Calculated properties

In₅N₂P₃ in R3m was studied in PBEsol, where its N(E) within ~0.2 eV of EF equals 0.099 states/eV per atom.

The (010) surface of Ca2ZnSn in Amm2 (8.7 Å film) was studied in PET-OMAD-S (machine-learned potential), where its surface formation energy equals 0.69 J m-2.